According to r2SCAN+rVV10, a freestanding (100)-oriented antipolar Pbca HfO₂ thin film with a thickness of 2 cation layers (hkl relative to a 10.0 Å × 5.2 Å × 5.0 Å cell, unpassivated) (remark: not checked against measurements) has a mean bond length in cation layer 1 (counted from the surface, mean of both faces) of 2.063 Å.

According to r2SCAN+rVV10, a freestanding (111)-oriented ZrO₂ thin film 5 cation layers thick, cut from the ferroelectric orthorhombic Pca2_1 phase (polar c axis, 4 O adsorbed as peroxide per 46 Å² cell on each surface) (remark: not checked against measurements) has a mean bond length in cation layer 1 (counted from the polarization's positive face) of 2.160 Å, a mean bond length in cation layer 2 (counted from the polarization's positive face) of 2.135 Å, a mean bond length in cation layer 3 (counted from the polarization's positive face) of 2.136 Å, a mean bond length in cation layer 4 (counted from the polarization's positive face) of 2.128 Å and a mean bond length in cation layer 5 (counted from the polarization's positive face) of 2.162 Å.